DFT results

PBE+D3(BJ) predicts that WVS₄ (space group P-6m2, hexagonal) has a formation energy per atom of -1.0 eV per atom.
r2SCAN meta-GGA gives InAlN2 (space group P3m1) a formation energy per atom of -0.7 eV per atom.
LAK predicts that SnPb₄SeTe₄ (space group R3m, rhombohedral) (remark: doubtful: it includes the strain energy of another functional's geometry) has a formation energy per atom of -0.4 eV per atom.
DFT (PBE) predicts that TiVW₂N₂ (space group C222, orthorhombic) has a formation energy per atom of -0.6 eV per atom.